Formula  Space group  Case  Theory  Remark  Result  experiment
SnSSe  P3m1  neutral Sn interstitial, 24-atom cell  r²SCAN+rVV10  -  largest shift of a host atom 0.298 Å  -
ordered Na0.5Li0.5Ta0.5Nb0.5O3  C2, #5  -  DFT-LDA  -  hole mass (harmonic mean over directions) 1.832 m_e  -
zirconium(IV) oxide  P4_2/nmc, #137  (101) surface plane, 8.8 Å thick layer  DFT (PBE)  doubtful: it includes the strain energy of another functional's geometry  surface energy 0.9 J/m2  ZrO2 (tetragonal, P42/nmc): mean surface energy 0.9 J/m² (powder, nanostructure, surface enthalpy, nanocrystalline, area from XRD crystallite size, oxide melt solution calorimetry)
In3AlGa2Se6  Cm  -  MACE-MPA-0+D3(BJ) (machine-learned potential)  doubtful: it relaxed to a cell whose proportions differ from the given one's by over 8%  volume 26 Å³/atom  -
theta-aluminum(III) oxide  C2/m, #12  -  PBE+D3  -  calculated smallest direct gap 5.158 eV  Al2O3 (sapphire, R-3c): band gap 9.0 eV
zirconium(IV) silicate  F-43m, #216  Ga(Si) center, 1/4 substitution  DFT (PBEsol)  -  lattice constant a 8.363 Å; mean distance from the doped site to its 4 nearest neighbours 1.815 Å; change in volume per atom 4.114 %  -
ordered YSc0.5Al1.5N3  C2/m, #12  -  DFT (PBE)  -  hole mass (harmonic mean over directions) 0.457 m_e; highest zone-centre vibration of the computed cell 646.2 cm⁻¹  -
Si3Ge2Sn  P3m1, #156  (11-20) surface plane, H-terminated 6.0 Å slab  hybrid DFT (HSE06)  -  ionization energy 5.2 eV  -
Fe2CoNi  Cmcm  (001) surface, 8.1 Å film  DFT (r2SCAN)  -  density of states within about 0.2 eV of the Fermi level 0.452 states/eV per atom; spin polarisation near the Fermi level -55.77 %; largest spin moment on one atom 3.115 μB  -
B1 zinc monoxide  -  (001) surface plane, 6.5 Å thick layer  HSE06@PBE  -  electron affinity 4.2 eV  ZnO (hexagonal, P63mc): electron affinity 4.57 eV
NbMoSe4  P-6m2  neutral Nb vacancy, 24-atom cell  PBE+D3(BJ)  -  density of states within about 0.4 eV of the Fermi level 0.291 states/eV per atom  -
α-quartz SiO2  P3121  (0001) surface, 9.1 Å film  DFT (PBE)  -  surface energy 2.2 J/m2  SiO2 (quartz, P3121): mean surface energy 0.78 J/m² (powder)